- 4H-SiC [P63mc], N on C's site next to P on C's site, 4H polytype, charge +1, spin 1/2, on the hexagonal site of C and the hexagonal site of C, about C1 symmetry, nucleus: Si with 4 C at 1.87 to 1.89 Å, 2.76 Å from the atom with the most spin: r2SCAN on HSE06 geometries (remark: sensitive to the k-mesh; the isotropic part lacks core polarization) ²⁹Si Fermi contact term -27.1 MHz, anisotropic ²⁹Si hyperfine constant b (A∥ = a + 2b) -0.91 MHz
- surface reaction SiH4* + Cl* → SiH3* + HCl* on the Si-terminated (112) surface of tetragonal WSi2: r2SCAN+rVV10//rev-vdW-DF2 (remark: not checked against measurements) reaction energy for separately adsorbed reactants and products 0.70 eV
- m-Hf0.5Zr0.5O2 (001) slab in vacuum (P21/c, 6 cation layers), alternating Hf and Zr planes, 1 O per surface per 27 Å² cell replaced by 2 F each: HSE06 on r2SCAN+rVV10 geometries (remark: not checked against measurements; the k-mesh can miss a band edge) E_vac − E_VBM at the surface with the higher E_vac 8.31 eV, IP (surface with the lower vacuum level) 8.23 eV, electron affinity referenced to the higher of the slab's two vacuum levels 2.99 eV, electron affinity of the surface with the lower vacuum level 2.92 eV, calculated band gap E_g (counting any surface states) 5.3 eV
- tetragonal HfSiO4 [I4_1/amd], N_O-N_O complex, charge 0, atom: Hf with 2 N at 2.06 to 2.23 Å and 6 O at 2.08 to 2.40 Å, 2.1 Å from the defect: PBEsol ΔSCF on r2SCAN geometries (remark: such values missed their lab check, which had only other elements; the frozen core may make Hf's shifts 10 to 20% too large) E_B(Hf 4f) − E_B(Hf 4f, perfect crystal) -0.91 eV
- gas-phase dissociative ionization e⁻ + P(iPr)Cl2 → PCl2 + iPr⁺ + 2 e⁻: PBE0-D3(BJ)//ωB97X-D3(BJ) (remark: not checked against measurements) thermochemical onset at 0 K 10.04 eV
- amorphous Ga-Zn-O with Ga:Zn = 2:1, Ga atom (neighbours O at 1.80, 1.80 and 1.92 Å; nearest metal Ga at 2.80 Å; 1.65 Å from the defect) with the most spin in its sphere at an O vacancy holding one H (charge 0; as H on metal; the missing O was bonded to 2 Ga and 1 Zn; nearest metals Ga at 1.6 Å, Ga at 1.8 Å, Zn at 2.1 Å, Ga at 3.2 Å and Ga at 3.3 Å): HSE06 on r2SCAN geometries (remark: not checked against measurements; a learned potential made the glass; this method's Ga and In couplings were 30 to 70% too small in two measured radicals; the isotropic part lacks core polarization; this form is never the stable one in HSE06) isotropic average Tr(A)/3 of the ⁶⁹Ga hyperfine tensor 1062 MHz, smallest-magnitude principal value of the ⁶⁹Ga hyperfine tensor 993 MHz, ⁶⁹Ga hyperfine principal value (intermediate in magnitude) 995 MHz, largest-magnitude principal value of the ⁶⁹Ga hyperfine tensor 1197 MHz
- aqueous reaction between the HF2⁻ anion and Si(SiH3)3-H (a cluster analogue of silicon) that breaks the Si–H bond, associative pathway, 3 additional explicit waters, etchant concentration 1 mol/L: ωB97M-V/SMD//B3LYP-D4 (remark: this method missed its lab check) ΔG(separated reactants → reactant complex) at 25 °C 27.9 kJ mol⁻¹, first transition-state Gibbs energy referenced to infinitely separated reactants (silicon–fluorine bond formation and 2 hydrogen transfers, 25 °C) 70.8 kJ mol⁻¹, free energy of the adduct intermediate relative to the isolated reactants at 25 °C 62.2 kJ mol⁻¹, Gibbs free energy of TS2 (Si–H bond cleavage with H transfer) relative to the separated reactants at 25 °C 83.4 kJ mol⁻¹, G_rel of the product complex (25 °C, reference: infinitely separated reactants) -33.2 kJ mol⁻¹
- NH2(a) → NH(a) + H(a) on the Si-terminated (110) face of Mo3Si: rev-vdW-DF2 r(N···H) of the scissile bond in the transition structure 1.42 Å, TS imaginary mode frequency with a frozen slab (absolute value) 1172 cm^-1, net atomic Bader charges summed over the adsorbate in the transition state -1.03 e, ZPE difference between transition state and initial state -0.18 eV
- amorphous Ga-Zn-O with Ga:Zn = 1:5, Zn atom (neighbours O at 1.89, 1.91 and 1.92 Å; H at 1.83 Å; nearest metal Zn at 2.69 Å; 1.83 Å from the defect) at interstitial H (charge 0; as H on metal; nearest metals Zn at 1.8 Å, Zn at 1.8 Å, Zn at 2.6 Å, Zn at 2.7 Å and Zn at 3.1 Å): HSE06 on r2SCAN geometries (remark: a learned potential made the glass; the structure isn't a minimum in HSE06; the isotropic part lacks core polarization; this form is never the stable one in HSE06) zinc-67 isotropic hyperfine constant -43.0 MHz, smallest-magnitude principal value of the ⁶⁷Zn hyperfine tensor -28.3 MHz, principal value of A(⁶⁷Zn) with the second-largest magnitude -48.2 MHz, ⁶⁷Zn hyperfine tensor eigenvalue of greatest magnitude -52.6 MHz
- the reaction MoCp(CO)3* → Mo(CO)3* + (Cp)* on Mo(110): rev-vdW-DF2 (remark: this method missed its lab check; DFT didn't follow the whole path) reaction barrier measured from the adsorbed reactant 2.60 eV
- pristine Ru(0001), reaction [C4H9S]* + MoO2Cl2 → Cl* + [C4H9S]MoO2Cl* at a full inhibitor layer of butanethiol (bound by BuSH → C4H9S* + ½ H2; 5.7 per nm²), 1.57 nm² supercell, gas pressure 10 Pa: transition-state theory on r2SCAN+rVV10 (remark: not checked against measurements; from a constrained structure, not a true saddle; the top may be a constrained point on the way into the layer; with estimated vibrations) log10(A / s⁻¹) for the reaction from the adsorbed state at 400 °C 12.2, log10(k/s⁻¹) from the adsorbed state at 400 °C -6.7
- bare TiN(100) against amorphous SiO2 terminated by 4.1 OH per nm², initial uptake of MoCl5 after the inhibitor butanethiol (100 Pa; a full layer wherever it stays), precursor pressure of 10 Pa: transition-state theory on r2SCAN+rVV10 (no better than guessing on published processes) (remark: this method missed its lab check on sticking probabilities; first steps on ideal surfaces, not a film's selectivity; one patch of a glass that a learned potential made; the limits are for a further step that takes 1 s or no time; the slab has a lower form; this approach missed its lab check on selectivity; uptake on SiO2 may be too low; uptake on TiN(100) is rough) lower limit of log10 of the uptake rate on TiN(100) over that on SiO2 at 250 °C -19.4, lower limit of log10 of the uptake rate on TiN(100) over that on SiO2 at 400 °C -16.2, lower limit of log10 of the uptake rate on TiN(100) over that on SiO2 at 550 °C -15.4, upper limit of the base-10 logarithm of the uptake rate on TiN(100) relative to SiO2 at 250 °C -15.1, upper limit of the base-10 logarithm of the uptake rate on TiN(100) relative to SiO2 at 400 °C -12.0, upper limit of the base-10 logarithm of the uptake rate on TiN(100) relative to SiO2 at 550 °C -10.0